DFT results

According to MACE-MPA-0 (machine-learned potential), hexagonal Zr3N (#182) has a formation energy from the elements of -0.9 eV atom⁻¹.
According to r2SCAN-L, trigonal SnHfS3Te (#156) (remark: doubtful: it includes the strain energy of another functional's geometry) has a formation energy from the elements of -1.0 eV atom⁻¹.
According to DFT-r2SCAN, orthorhombic HfTi3Mo2Ge4 (#38) has a formation energy from the elements of -0.6 eV atom⁻¹.
According to PET-MAD-S 1.6 (machine-learned potential), tetragonal Hf2AgAs4 (#115) has a formation energy from the elements of -0.6 eV atom⁻¹.
At the DFT-PBEsol level, hexagonal Zr2NiAsP (#194) shows a formation energy from the elements of -1.3 eV atom⁻¹.
According to DFT-r2SCAN, SrCuSb2 (P4/nmm) has a formation energy from the elements of -0.6 eV atom⁻¹.
At the PET-OMat-S (machine-learned potential) level, orthorhombic WMoIr2Ni4 (#38) shows a formation energy from the elements of -0.2 eV atom⁻¹.
At the PET-MAD-S 1.6 (machine-learned potential) level, trigonal Sn3S4Te2 (#164) (remark: doubtful: it includes the strain energy of another functional's geometry) shows a formation energy from the elements of -0.3 eV atom⁻¹.